First-principles data

B replacing Si at the coincidence-lattice interface between Si-terminated CoSi2(111) and Ta-terminated TaN(0001) in the WC structure, most stable site, one solute atom per 0.86 nm², matched at 7:12 surface cells, rotated by 10.9°, TaN strained by -2.2% and -2.2%; r²SCAN (remark: an idealized interface, with no sites tried inside the TaN); nearest Co neighbour distance from the B solute 2.03 Å; nearest Si neighbour distance from the B solute 2.32 Å; nearest Ta neighbour distance from the B solute 2.35 Å; net Bader charge of the B solute -0.50 e; Voronoi atomic volume of segregated B 11.0 Å^3
B interstitial located at the Sigma 11 (113)[1-10] symmetric tilt boundary in fluorite CoSi2, most stable site, one solute atom per 0.94 nm²; r²SCAN; nearest Co neighbour distance from the B solute 2.05 Å; nearest Si neighbour distance from the B solute 2.10 Å; net Bader charge of the B solute -1.36 e; Voronoi atomic volume of segregated B 10.6 Å^3